DFT results

| Formula | Method | Remark | Thermochemical threshold Eth(0 K) [eV] |
|---|---|---|---|
| the gas-phase dissociative ionization e⁻ + InMe2(CH2Ph) → InMe(CH2Ph) + CH3⁺ + 2 e⁻ | ωB97M-V//ωB97X-D3(BJ) | not checked against measurements | 12.42 |
| gas-phase dissociative ionization e⁻ + AsMe2(NHMe) → AsMe(NHMe) + CH3⁺ + 2 e⁻ | CCSD(T)//ωB97X-D3(BJ) | not checked against measurements | 12.43 |
| the gas-phase dissociative ionization e⁻ + cyclopentanone → C5H7O⁺ (SMILES O=C1[CH]CCC1) (rearranged) + H + 2 e⁻ | CCSD(T)//ωB97X-D3(BJ) | - | 11.31 |
| gas-phase negative ion formation via e⁻ + NiHCl → NiH + Cl⁻ | B2GP-PLYP-D3(BJ)//ωB97X-D3(BJ) | not checked against measurements; spin-contaminated | 0.26 |